crystal & symmetry & method & result \\
\hline
AuAgPt2 & P4mm, #99 & r2SCAN & bare plasma frequency ω_pl 5.92 eV; root-mean-square Fermi velocity 5.19 ×10⁵ m/s; ρ·λ 8.76 ×10⁻¹⁶ Ω m²; minimum unscreened plasma frequency 4.32 eV; ħω_p (max) 6.57 eV; figure of merit ρλ along the optimal transport axis 7.19 ×10⁻¹⁶ Ω m² \\
Al4Ga3AuBa2 & P-4m2, #115 & r2SCAN & lightness (L*) 81; redness (a*) 0.00; CIE 1976 b* coordinate 0.00; C* value in CIELAB color space 0.00 \\
Sr6Br7Cl5 & Amm2, #38 & r²SCAN+rVV10 & V/N 36.0 A^3/atom \\
ScMnCo4 & F-43m & r2SCAN & saturation magnetic polarisation J_s 1.48 T; spin polarization of the density of states at the Fermi level -77 % \\
GaFe5Ti6 & Immm, #71 & r2SCAN & average QTAIM atomic volume of Ti 10.4 Å3; average QTAIM atomic volume of Fe 17.2 Å3; average QTAIM atomic volume of Ga 18.5 Å3 \\
CrMgSi2O6 & C2/c, #15 & r²SCAN+U & V/N 10.6 A^3/atom \\
CoMn2 & I4/mmm, #139 & r2SCAN & V/N 12.5 A^3/atom \\
GaTb & Cmcm, #63 & r2SCAN & V_zz(Ga) 3.38 ×10²¹ V/m²; Ga-site field-gradient asymmetry parameter 0.92; unsigned quadrupole coupling constant (QCC) of Ga 14.0 MHz; position of the highest-frequency peak in the gallium NQR spectrum 7.93 MHz \\